Calculated properties

Compound; Case; Theory; Remark; Bader charge of Ru (ground state) [e]; Bader charge of Ru (with the core hole, counting its charge) [e]
bare Ru(0001); "surface Ru atom (bonded to 9 Ru, and to C and Co of the adsorbate; level with the adsorbate-free surface's top heavy atom; one of 2 alike) beside reacted CoCp(CO)2 (split into C6H5CoO (on Ru) and CO (on Ru)), coverage 0.99 per nm²"; r²SCAN on r²SCAN+rVV10 geometries; other products may be lower; 0.07; -0.23